DFT results

According to r2SCAN meta-GGA, SrPdGe in No. 198 has a number of electrons in occupied 4d states per Pd atom of 9.4, a palladium 4d band centre (filled states only, Fermi level at zero) of -3.49 eV, a number of electrons in occupied 4s states per Ge atom of 1.6, a germanium 4s band centre (filled states only, Fermi level at zero) of -8.61 eV, a number of electrons in occupied 4p states per Ge atom of 3.3 and a germanium 4p band centre (filled states only, Fermi level at zero) of -2.47 eV.
At the r2SCAN meta-GGA level, CoRh$_{3}$Ga$_{2}$ in No. 123 shows a theoretical energy band gap of 0.00 eV.
At the r2SCAN meta-GGA level, Zr$_{2}$TiIr$_{2}$In$_{3}$ in No. 38 (remark: metallic, and in good metals electrons carry most of the heat) shows a bulk-to-shear modulus ratio of 2.20, a longitudinal sound velocity of 4.65 km/s, a shear wave velocity of 2.47 km/s, a Debye sound velocity v$_{D}$ of 2.76 km/s, a Θ$_{D}$ of 306 K and a minimal lattice thermal conductivity (k$_{min}$) of 0.74 W m-1 K-1.
At the r2SCAN+rVV10 level, SnBi$_{2}$ in No. 12 shows an electronic density of states at the Fermi level N(E$_{F}$) of 0.50 per eV per atom.
According to r2SCAN meta-GGA, ScMn$_{2}$Ge$_{2}$ in No. 139 has a 11 component of the elastic stiffness tensor in Voigt notation of 114 GPa, a 12 component of the elastic stiffness tensor in Voigt notation of 56.2 GPa, a 13 component of the elastic stiffness tensor in Voigt notation of 51.7 GPa, a 33 component of the elastic stiffness tensor in Voigt notation of 190 GPa, a 44 component of the elastic stiffness tensor in Voigt notation of 49.5 GPa and a 66 component of the elastic stiffness tensor in Voigt notation of 54.8 GPa.
At the r2SCAN meta-GGA level, Cu$_{2}$As in No. 129 shows a real part of the dielectric function at 633 nm of -0.98 and an ε″(633 nm) of 6.3.
At the r2SCAN+rVV10 level, K$_{4}$HfSe$_{4}$ in No. 137 shows an effective mass of electrons in the (001) plane of 0.56 m_0 and an electron effective mass along c of 0.86 m_0.
According to r2SCAN+rVV10, Tl3Ce2PaS6 in C2/m has a theoretical energy band gap of 0.00 eV.
At the r2SCAN meta-GGA level, Ni$_{6}$Sn$_{2}$Si in No. 189 shows a lightness in the CIE L*a*b* color space of 80, a colour parameter a* of 0.00, a b* coordinate in CIELAB colour space of 7 and a colour coordinate C* (CIELAB) of 7.
At the r2SCAN meta-GGA level, ZrSb in No. 198 shows a bulk modulus B of 110 GPa.
According to HSE06 hybrid DFT, AgSbH2F8 in P-1 has a theoretical E$_{g}$ (direct) of 4.51 eV, a theoretical SOC-corrected band gap of 4.40 eV and a theoretical lowest direct energy gap with spin–orbit effects of 4.41 eV.
According to r2SCAN+rVV10, K$_{3}$Y$_{3}$MnS$_{8}$ in No. 166 has a magnetic moment of 0.00 μB/atom.
At the r2SCAN meta-GGA level, Zr$_{6}$GaTe$_{2}$ in No. 189 shows a Fermi-level density of states g(E$_{F}$) in the presence of SOC of 0.78 per eV per atom.
According to r2SCAN meta-GGA, Li$_{2}$Cu$_{2}$F$_{5}$ in No. 11 has a volume of 10.6 Å³ per atom.
According to r2SCAN+U, RbAgPuCl$_{5}$ in No. 15 has a V$_{zz}$ at the Rb nucleus of 4.08 ×10²¹ V/m², an electric field gradient asymmetry η at the rubidium nucleus of 0.46, a magnitude of e²qQ/h at the Rb site of 13.2 MHz, a highest zero-field quadrupole resonance frequency of the Rb nuclei of 6.82 MHz, a V$_{zz}$ at the Ag nucleus of 3.24 ×10²¹ V/m² and an electric field gradient asymmetry η at the silver nucleus of 0.89.
At the r2SCAN meta-GGA level, Mg$_{14}$NiBi in No. 187 shows a product of resistivity and electron mean free path along the least favourable axis of 18.4 ×10⁻¹⁶ Ω m².
According to r2SCAN+U+rVV10, Cu2AsCl6 in C2/c has a formation enthalpy of -0.69 eV per atom.
At the r2SCAN meta-GGA level, Re$_{4}$Si$_{7}$ in No. 8 shows a 44 component of the elastic stiffness tensor in Voigt notation of 195 GPa, a 55 component of the elastic stiffness tensor in Voigt notation of 187 GPa, a 66 component of the elastic stiffness tensor in Voigt notation of 180 GPa, a 15 component of the elastic stiffness tensor in Voigt notation of 26.6 GPa, a 25 component of the elastic stiffness tensor in Voigt notation of 4.6 GPa and a 35 component of the elastic stiffness tensor in Voigt notation of 34.7 GPa.
According to r2SCAN meta-GGA, AuInGa$_{2}$ in No. 160 has an interband ε$_{2}$ at 0.5 eV of 69, an interband ε$_{2}$ at 0.75 eV of 54, an interband ε$_{2}$ at 1 eV of 62, an interband ε$_{2}$ at 1.25 eV of 49, an interband ε$_{2}$ at 1.5 eV of 37 and an interband ε$_{2}$ at 2 eV of 18.
At the r2SCAN meta-GGA level, Ba$_{2}$PdPt$_{3}$Ge$_{4}$ in No. 115 shows a 5d-projected local density of states at the Fermi level per eV per barium atom of 0.46, a 4d-projected local density of states at the Fermi level per eV per palladium atom of 0.30, a 5d-projected local density of states at the Fermi level per eV per platinum atom of 0.30, a 4s-projected local density of states at the Fermi level per eV per germanium atom of 0.047 and a 4p-projected local density of states at the Fermi level per eV per germanium atom of 0.54.
According to r2SCAN+rVV10, Hf5Bi4 in I4/m has a volume of 25.8 Å³ per atom.
At the r2SCAN meta-GGA level, LaY2Ni6 in P6/mmm shows a d ln M/d ln V of 1.00 and an incompressibility K of 101 GPa.
At the r2SCAN+rVV10 level, C7H15NO3 in P21 shows a formation enthalpy of -0.36 eV per atom.
At the r2SCAN+rVV10 level, TaSe$_{2}$ in No. 186 shows a Fermi-level density of states g(E$_{F}$) in the presence of SOC of 0.56 per eV per atom.
At the r2SCAN meta-GGA level, HfFeSi in No. 62 shows a distance between the nearest iron and silicon atoms of 2.40 Å and a distance between the nearest hafnium and silicon atoms of 2.68 Å.
At the r2SCAN meta-GGA level, BaSr2LaPt in P4/mmm shows a 5d-projected local density of states at the Fermi level per eV per barium atom of 1.07, a 4d-projected local density of states at the Fermi level per eV per strontium atom of 0.48, a 5d-projected local density of states at the Fermi level per eV per lanthanum atom of 1.05, a 4f-projected local density of states at the Fermi level per eV per lanthanum atom of 0.091 and a 5d-projected local density of states at the Fermi level per eV per platinum atom of 0.088.
At the r2SCAN+U level, Tl$_{2}$U$_{3}$SbO$_{12}$ in No. 12 shows a number of electrons in occupied 2p states per O atom of 4.6 and a VBM-referenced center of mass of the occupied O 2p partial DOS of -2.89 eV.
At the r2SCAN+rVV10 level, EuCl$_{4}$ in No. 12 shows a J$_{s}$ of 0.44 T and a spin polarization of the density of states at the Fermi level of 97 %.
According to r2SCAN+rVV10, C5H4ClNO2 in P21/c has an electron density-of-states effective mass of 6.6 m_0, an effective conduction band density of states (300 K) of 4.3e+20 per cm³, an energy of the next conduction band above the lowest one of 0.00 eV, an effective mass of a hole (m*$_{h}$) of 11 m_0, a hole DOS effective mass of 11 m_0 and an effective DOS N$_{v}$ (T = 300 K) of 9.6e+20 per cm³.
According to r2SCAN meta-GGA, CeCr$_{4}$Al$_{8}$ in No. 139 has a 5d-projected local density of states at the Fermi level per eV per cerium atom of 0.36, a 4f-projected local density of states at the Fermi level per eV per cerium atom of 1.27, a 3d-projected local density of states at the Fermi level per eV per chromium atom of 0.36 and a 3p-projected local density of states at the Fermi level per eV per aluminum atom of 0.13.
According to r2SCAN meta-GGA, La$_{2}$IrAgAu in No. 129 has a wavelength of the reflectance dip of 520 nm and a reflectance R(λ$_{dip}$) of 45 %.
At the r2SCAN meta-GGA level, YIr$_{2}$Al$_{10}$ in No. 63 (remark: metallic, and in good metals electrons carry most of the heat) shows a bulk-to-shear modulus ratio of 1.60, a longitudinal sound velocity of 6.36 km/s, a shear wave velocity of 3.71 km/s, a Debye sound velocity v$_{D}$ of 4.12 km/s, a Θ$_{D}$ of 486 K and a minimal lattice thermal conductivity (k$_{min}$) of 1.2 W m-1 K-1.